First-principles data

Task: estimate the hybrid DFT (HSE06) result for a Si dangling bond (backed by two Si and one Ge, a model of the Pb1 centre) near the interface of SiO2 on Si0.75Ge0.25(001) pseudomorphic to Si (1.0 Å into the Si0.75Ge0.25 from interface 1, total charge +1, reaction: Si-H + H in a bond of the channel → bare Si + H2) (remark: one path at one site in one model; the H2 is bound to the site; the reactants have a lower arrangement; this method missed its lab check).
Answer: E(initial) − E(neutral DB) − E(H2, gas) − E(hole at Si0.75Ge0.25 VBM) 0.12 eV